Calculated properties

When intermetallic Pt2Cd3 (space group P-3m1) is calculated with r2SCAN, the electronic DOS in a window of about ±0.2 eV centered on the Fermi energy is 0.355 states/eV per atom.

We ran SCAN+rVV10 on ScZrV2Sb2 (space group I4mm) and found that its electronic DOS in a window of about ±0.2 eV centered on the Fermi energy is 0.488 states/eV per atom.

We ran TASK on CSi4 (space group I-4m2) and found that its electronic DOS in a window of about ±0.2 eV centered on the Fermi energy is 0.051 states/eV per atom.

When DyAg3Ga2 (space group P6/mmm) is calculated with LDA+U (remark: doubtful: the cells may be in different spin or electronic states, so their differences needn't come from the stated change), the electronic DOS in a window of about ±0.2 eV centered on the Fermi energy is 0.565 states/eV per atom, the electron spin polarization in an energy window around EF is -16.56 % and the largest local spin magnetic moment μ_spin is 4.119 μ_B.

We ran r²SCAN+rVV10+SOC on cadmium tin arsenide (CdSn2As2) (space group R-3m) and found that its electronic DOS in a window of about ±0.2 eV centered on the Fermi energy is 0.262 states/eV per atom.

When intermetallic SrPd2In (space group P63/mmc) (under uniaxial strain of +1% in the [11-20] direction) is calculated with r²SCAN-L, the electronic DOS in a window of about ±0.2 eV centered on the Fermi energy is 0.480 states/eV per atom.

We ran MS0 on intermetallic CoCuAl4 (space group R-3m) and found that its electronic DOS in a window of about ±0.2 eV centered on the Fermi energy is 0.464 states/eV per atom.

We ran PBEsol on CuGeSbTe (space group R3m) (+1.2% [0001]/[11-20] shear strain) and found that its electronic DOS in a window of about ±0.2 eV centered on the Fermi energy is 0.205 states/eV per atom, its mean carrier speed at the Fermi energy is 5.230 10⁵ m/s, its strain-induced change in total energy is 0.260 meV/atom and its τ_shear is 0.260 GPa.